Simulation summary

Q: What does PBEsol at r²SCAN's lattice give for the H interstitial (H_i) in zincblende zinc selenide (charge state -1, C_2v symmetry) (remark: the structure may be metastable in r2SCAN)?
A: The mean bond length d_H–Zn from the defect H to its 2 nearest Zn atoms (64-atom host supercell, 1×1×1 k-mesh) is 1.755 Å.